DFT results

| formula | space group | method | formation energy [eV per atom] |
|---|---|---|---|
| HfVSb | I4/mmm | MS0 | -0.45 |